Computed values

Q: What does a mean-field microkinetic model on RPBE//rev-vdW-DF2 (worse than guessing on published processes) give for the (MeCp)Ir(CHD)–purge–NH$_{3}$–purge sequence for thermal ALD of Ir on Ir(211) (doses: 10 Pa for 2 s then 100 Pa for 10 s, with 5 s purges, chd: 1,3-cyclohexadiene) (remark: this model missed its lab check; every site acts as a step edge in the model; the precursor already loosens a ligand as it lands; the model has no sink for the precursor's carbon, so any that stays limits growth; no growth of Ir, with solid C favoured; that may be false, as this functional puts deposition too far uphill; not yet steady)?
A: The net Ir growth per cycle (100 °C) is 0.011 atoms/nm².